Calculated properties

When rhombohedral InGaZnO4 in R3m (-0.5% (10-10) biaxial strain) is calculated with r2SCAN, the ΔE vs. the undeformed cell is 0.490 meV/atom and the mean biaxial stress (tension positive) is -1.236 GPa.

We ran MACE-MPA-0 (machine-learned potential) on Ti5CN4 in P-6m2 (remark: without LO-TO splitting) and found that its maximum zone-center phonon frequency (no LO-TO splitting) is 572 cm-1.

When monoclinic PdTeO3 in P21/m is calculated with rMGGAC, the CBM effective mass is 0.63 m₀.

We ran mBJ on orthorhombic Sr3TaN3 in Cmcm and found that its computed energy gap is 1.57 eV.